Simulation summary

Pb6S2SeTe3 [C2/m] by PET-MAD-S 1.6 (machine-learned potential) -> bulk modulus K 45 GPa
SrLa3LiMg [I4/mmm] by PET-OMat-S (machine-learned potential) -> bulk modulus K 23 GPa
Sr4MgZnAs4 [Cm] by MACE-MPA-0+D3(BJ) (machine-learned potential) -> bulk modulus K 46 GPa
SnC5Si2 [I-4] by r²SCAN -> bulk modulus K 224 GPa
Ti4SnTe8 [F-43m] by SevenNet-l3i5 (machine-learned potential) -> bulk modulus K 23 GPa
WHfTe2S2 [Cm] by r²SCAN+rVV10 -> bulk modulus K 40 GPa
Fr2GeAs2 [Ibam] by PET-MAD-S 1.6 (machine-learned potential) -> bulk modulus K 16 GPa
Sc3In2Ga2N7 [R3m] by GGA-PBEsol -> bulk modulus K 205 GPa
Sr2PdGe2 [C2/m] by SevenNet-l3i5 (machine-learned potential) -> bulk modulus K 41 GPa
Zr3TaTe8 [R-3m] by rVV10 -> bulk modulus K 29 GPa
NiCu2Al [R3m] by GGA-PBEsol -> bulk modulus K 156 GPa
NbAl [P4/nmm] by GGA-PBEsol -> bulk modulus K 133 GPa
BaCaGa [P4/nmm] by MACE-MPA-0 (machine-learned potential) -> bulk modulus K 22 GPa
PtAu5Cu6 [Immm] by GGA-PBEsol -> bulk modulus K 182 GPa
Nb8Al [Fmmm] by GFN1-xTB (tight binding) -> bulk modulus K 111 GPa
K4Ba4Hg4Bi3Sb [P-43m] by SevenNet-l3i5 (machine-learned potential) -> bulk modulus K 20 GPa